Q: What does r2SCAN meta-GGA give for Sc2CrSi2 (space group C2/m)?
A: The EFG V_zz (Cr) is -1.11 ×10²¹ V/m², the asymmetry parameter η of the Cr EFG tensor is 0.53, the size of the Cr NMR quadrupolar coupling C_Q is 4.01 MHz and the highest ν_NQR(Cr) is 2.10 MHz.

Q: What does r2SCAN meta-GGA give for Ti2MoAl2 (space group C2/m)?
A: The reflectance at a wavelength of 450 nm is 54 %, the reflectance at a wavelength of 550 nm is 57 %, the reflectance at a wavelength of 633 nm is 57 % and the reflectance at a wavelength of 650 nm is 57 %.